Calculated properties

Crystal; Space group; Theory; Néel point [K]; Magnetic transition temperature (MFA) [K]; θCW [K]; Magnon band width [meV]; Fastest spin-wave speed [km s⁻¹]; experiment
Na2Ni3(PO4)2(OH)2; C2/m; r²SCAN+U; 20; 42; 18; 20; 2.4; Néel temperature 33.4 K